Formula  Space group  Case  Functional  Result
Ag4TeSe3S2  No. 8  -  PET-OMat-S (machine-learned potential)  G_Hill 16.82 GPa; isotropic Young's modulus in the Voigt–Reuss–Hill (VRH) scheme 45.74 GPa; frequency of the highest optical mode at Γ in the computed cell 218.8 1/cm; νH 0.360; longitudinal wave velocity of the polycrystalline aggregate 3.386 km/s; vt (polycrystal) 1.584 km/s
AuMgBa2  No. 160  substitutional zinc impurity at the magnesium site (ZnMg), substitution level 1/7  DFT-HSE06  D(E) averaged from about 0.4 eV below to about 0.4 eV above EF 0.798 states/eV per atom